DFT results

AlN(0001) with 75% F coverage relative to the top-layer Al sites, surface Al atom (bonded to 3 N and F; 1.8 Å below the adsorbate-free surface's top heavy atom) beside reacted AlCl3 (split into AlCl2 (on Al and F) and Cl (on Al)), surface concentration Γ = 1.00 nm⁻²; r2SCAN+rVV10 (remark: the slab has an unscreened polarization field; other products may be lower); minimum bond distance r_min(Al–N): 1.86 Å; longest Al–N bond length: 1.91 Å; r(Al-F): 1.93 Å